Computed values

Within r2SCAN+rVV10, a single Ru adatom on clean InP(110) (remark: this method missed its lab check on metal adatoms; one such structure, met by chance) is found to have an adsorption energy from the isolated gas-phase atom, surface-incorporated or rearranged configuration of -4.219 eV.